Calculated properties

AlInGa₂S₆ (space group R3, No. 146) by PW91 (remark: doubtful: it includes the strain energy of another functional's geometry) -> enthalpy of mixing ΔH_mix from the R3c end members InGaS₃ and AlGaS₃ 1.537 meV/atom
CuAl2-type CrSb2 (space group I4/mcm), (101) surface, 4.3 Å film by DFT (LDA) -> maximum site-projected spin moment 3.548 μB
zinc silicon nitride (ZnSiN₂) (space group R3̄m, No. 166), (112̄0) surface plane, 8.5-Å-thick slab by HSE06@PBE -> E_vac − E_CBM 3.60 eV
TiMoSi₂(110) (space group P2₁/m, No. 11), 9.2-Å-thick slab by optB88-vdW -> D(E) averaged from about 0.2 eV below to about 0.2 eV above EF 0.619 states/eV per atom
ordered ZnS₀.₅Se₀.₅ (space group P4̄m2, No. 115) by DFT (PBE) -> lattice constant a 3.954 Å, lattice parameter c 5.588 Å
TaMo₃Se₈ (space group Cm, No. 8), two-dimensional (2D) nanosheet, 1-layer-thick film by r2SCAN+D3(BJ) -> cleavage energy 0.48 J m⁻²
MoP (space group P-6m2), (11-20) surface, 8.1 Å film by DFT (PBE) -> E_vac − EF 4.56 eV
ordered MnSi₀.₅Ge₀.₅(001) (space group P2₁, No. 4), 9.2-Å-thick slab by DFT (PBE) -> D(E) averaged from about 0.2 eV below to about 0.2 eV above EF 0.720 states/eV per atom, spin polarization around the Fermi energy -17.62 %, maximum site-projected spin moment 2.764 μB
ordered In₀.₅Al₁.₅O₃ (space group R3, No. 146) by MACE-MPA-0 (machine-learned potential) -> C44 98.88 GPa
ThCr2Si2-type BaPd₂As₂ by DFT (PBEsol) -> D(E) averaged from about 0.2 eV below to about 0.2 eV above EF 0.438 states/eV per atom
ordered GaSb₀.₁₂₅As₀.₈₇₅ (space group P4̄m2, No. 115), far configuration by PBE+D3(BJ) (remark: doubtful: it includes the strain energy of another functional's geometry) -> pair binding energy (negative = bound) 0.027 eV
In₅GaP₆ (space group P31m, No. 157) by PET-MAD-S 1.6+D3(BJ) (machine-learned potential) -> mean atomic volume 24.4 Å³/atom